Computed values

Calculations on In4LiSr in Cmcm with r2SCAN+rVV10 yield a V/N of 25.0 Å³ per atom.

Calculations on GdV2O4 in Imma with hybrid DFT (HSE06) yield a theoretical electronic band gap of 1.27 eV.

Calculations on Bi2Pb4S7 in R-3m with hybrid DFT (HSE06) yield a theoretical min. direct gap of 1.01 eV.

With DFT (r2SCAN), we obtain for O64Sc32SnSr15 in Fmm2 an enthalpy of formation of -3.58 eV atom⁻¹.

With derived from HSE06, and from the study of a defect (r2SCAN, against HSE06's band edges), we obtain for an iron-for-scandium substitution in GaO3Sc in P63cm a Fe acceptor level depth from the VBM or CBM, whichever is closer of 1.19 eV.

With DFT (r2SCAN), we obtain for the (10-10) facet of GaNZr2 in P63/mmc (remark: on (10−10), C next to Ga, O to Zr) a dissociation barrier of adsorbed CO2 (r2SCAN) of 1.12 eV.

Calculations on Ca7O32PtZn24 in P1 with B3LYP yield an enthalpy of formation of -1.88 eV atom⁻¹.

With DFT (r2SCAN), we obtain for the (100) facet of GdRhTe in F-43m a surface energy σ of 0.98 J/m².

Experiment gives AgScSe2 (orthorhombic, AgErSe2 type, P212121) a density of 5.33 g/cm³ (X-ray density). With r2SCAN+rVV10, we obtain for AgScSe2 in R3m a theoretical density of 5.51 g/cc, an energy relative to the most stable decomposition products of 25 meV per atom and a cohesive energy per atom of 4.46 eV atom⁻¹.

With DFT (r2SCAN), we obtain for L21 Mn2SiV a bulk elastic modulus of 255 GPa.

Calculations on CoSi3Tm in Cmmm with DFT (r2SCAN) yield a bulk elastic modulus of 135 GPa.

With DFT (r2SCAN), we obtain for Li3SbO4 (lithium orthoantimonate) in P2/c an E_form of the lowest-energy stoichiometric antisite pair of 2.52 eV.